Calculated properties

MgBeSe2 (Cm), neutral Se vacancy (next to 2 Be), 48-atom cell
functional: r²SCANh
theoretical width of the largest electronic gap close to EF: 2.681 eV
theoretical energy separation between the highest filled and lowest empty states: 2.681 eV

Sr2LuBiO6 (C2/m)
functional: DFT (r2SCAN)
unit-cell edge length a: 10.18 Å
lattice parameter b: 5.908 Å
unit-cell parameter c: 5.932 Å

AcCd2BiO6 (R3), Au on the Cd site (site 2 of 2), 1/6 substitution
functional: hybrid DFT (HSE06)
remark: doubtful
theoretical width of the largest electronic gap close to EF: 1.405 eV

CsK2Au2 (Cmc21)
functional: DFT-PBEsol
average DOS within approximately ±0.2 eV of the Fermi level: 0.483 states/eV per atom
GH: 4.64 GPa
aggregate Young's modulus Y (VRH): 12.36 GPa
Poisson's ratio (Voigt–Reuss–Hill average): 0.331
longitudinal wave velocity of the polycrystalline aggregate: 1.879 km s⁻¹
isotropic aggregate VS: 0.944 km s⁻¹